First-principles data

DyN3Tm2 (space group P-3m1, No. 164); DFT-r2SCAN; electron effective mass for density of states calculations 0.58 m_0; effective density of states in the conduction band at 300 K 1.1e+19 cm⁻³; energy offset of the second conduction band from the first 3.57 eV; hole effective mass 0.48 m_0; hole density-of-states effective mass 1.1 m_0; effective density of states at the valence band edge at 300 K 2.9e+19 cm⁻³